Simulation summary

Rb₂S₅ in P2₁2₁2₁ by r2SCAN+rVV10 => highest phonon frequency 505 cm-1, mean phonon frequency 176 cm-1, Debye temperature of the mean phonon frequency 338 K, widest phonon gap 103 cm-1, zero point energy 32.8 meV/atom, isochoric specific heat at 298 K 0.482 J/(g K)
PdAs₂O₆ in P3̄1m by DFT-r2SCAN => highest phonon frequency 764 cm-1, mean phonon frequency 432 cm-1, Debye temperature of the mean phonon frequency 828 K, widest phonon gap 24 cm-1, zero point energy 80.3 meV/atom, isochoric specific heat at 298 K 0.440 J/(g K)